DFT results

GaP, Si–vacancy complex (Si_Ga–Vac_Ga), charge 0, spin 1, about Cs symmetry, nucleus: P with 4 Ga at 2.36 to 2.38 Å, 3.84 Å from the atom with the most spin, mean of 2 alike
functional: DD-PBE0 on HSE06 geometries
remark: the isotropic part lacks core polarization
isotropic ³¹P hyperfine coupling a: 15.7 MHz
axial ³¹P hyperfine coupling b (A∥ = a + 2b): 9.25 MHz